ordinary As-As bond with 2 additional fluorine atoms close to the interface between an Al2O3 overlayer and As-terminated GaAs(001), 1.0 Å below the upper Al2O3/As-terminated GaAs(001) interface (interface 1), in the GaAs / HSE06 (remark: one site in one model; the passivant doesn't stay bonded at the defect; the defect moves or rebonds away from this site; this method missed its lab check) / a_iso (75As, atom with the most spin, q = -1) 468.5 MHz